Simulation summary

RbBaPS4 (space group Pnma), (101) surface; r2SCAN+rVV10; semilocal electron affinity 2.43 eV; semilocal ionisation energy 4.95 eV
cubic HgGd (space group Pm-3m); r2SCAN meta-GGA; largest atomic moment 7.36 μB; magnetisation 1.75 T; size of the spin polarisation at Fermi level 17 %; lead of parallel spins over the best other order 25 meV per magnetic atom